Simulation summary

compound; system; functional; remark; shortest bond from adsorbate Al to surface Ni [Å]; shortest bond from adsorbate Al to surface Al [Å]; longest Al-C bond length within the adsorbate [Å]
Al(CH₃)₃ adsorbed on the Al/Ni-terminated (110) surface of NiAl precovered with 1.2 dmap per nm²; 1.64 nm² cell, dmap: 1-dimethylamino-2-propoxide; rev-vdW-DF2; "the layer rearranges into a lower form than its reference; the search may have missed a lower arrangement of the layer"; 2.77; 3.03; 2.03